Compound; Case; Functional; Remark; Spin-up minus spin-down s-electron count in the atomic PAW sphere [electrons]; p spin population ρ_p inside the atom's PAW sphere [electrons]
low-density a-InGaZnO4 (ρ = 5.24 g/cm³); "O atom (neighbours Ga at 1.82 Å (which has 4 O), In at 2.10 Å (4 O), In at 2.12 Å (5 O); 3.36 Å from the defect) at an O vacancy holding one H (charge 0; as H on metal; the missing O was bonded to 1 In and 2 Zn; nearest metals Zn at 1.8 Å, In at 1.9 Å, Zn at 2.1 Å, Zn at 2.5 Å and Zn at 3.2 Å)"; r2SCAN meta-GGA; "a learned potential made the glass; this form is never the stable one in HSE06"; 0.006; 0.056